1. short-circuited TaN(111)/Hf0.5Zr0.5O2(001)/TaN(111) capacitor with a polar Pca2_1 film and Ta-terminated electrodes, 8 cation planes thick, ordered alloy, rock-salt TaN strained to fit the film, abrupt single-domain model, polarization counted from cubic fluorite, with 1/2 O added for each outermost cation at its top interface, at the top electrode: r2SCAN+rVV10 (remark: this method missed its lab check; an electrode reconstructed; includes any change in the interface's bonding) ferroelectric modulation of the electron barrier height (polarisation away from minus towards the electrode) -0.39 eV, effective interfacial screening length -0.028 Å
2. a shorted capacitor of polar (Pca21) Hf0.5Zr0.5O2 (001) between Ta(001) electrodes, 8 cation planes thick, ordered alloy, bcc Ta strained to fit the film, abrupt single-domain model, polarization counted from cubic fluorite: TASK on r2SCAN+rVV10 geometries (remark: the same calculation in r2SCAN+rVV10 missed its lab check; includes any change in the interface's bonding) ferroelectric modulation of the electron barrier height (polarisation away from minus towards the electrode) 0.35 eV